Task: estimate the r2SCAN result for κ-aluminium oxide.
Answer: maximum directional lattice thermal conductivity at 600 K from the Boltzmann transport equation with r2SCAN 5.85 W/m-K